With r2SCAN meta-GGA, we obtain for Lu2Sc4SiS5 in Cmcm, #63 an energy of formation of -1.90 eV/atom.